transition-state theory on rev-vdW-DF2//r2SCAN+rVV10 predicts that triisobutylaluminium adsorbed on a full inhibitor layer of (dimethylamino)trimethylsilane (bound by SiMe3(NMe2) → SiC5H14N* + ½ H2; 2.0 per nm²) on clean W(110) (1.48 nm² cell) (remark: not checked against measurements; with estimated vibrations) has a 150 °C rate constant for desorption as the intact molecule, as log10(k/s⁻¹) of 12.1.
transition-state theory on HSE06-D3(BJ)//r2SCAN+rVV10 gives the reaction WCl4* + H2 → WHCl3* + HCl on Cu2O(100) with 5.6 μ-OH/nm² (a copper native-oxide model) bearing the O-WCl4* product of O-H* + WCl5 → O-WCl4* + HCl (1.43 nm² cell, gas at 10 Pa) (remark: not checked against measurements) a base-10 logarithm of the per-site net rate in s⁻¹ at 150 °C, assuming no competing reactions of -11.2, a base-10 logarithm of the per-site net rate in s⁻¹ at 250 °C, assuming no competing reactions of -8.3, a base-10 logarithm of the per-site net rate in s⁻¹ at 350 °C, assuming no competing reactions of -6.4 and a base-10 logarithm of the per-site net rate in s⁻¹ at 450 °C, assuming no competing reactions of -4.9.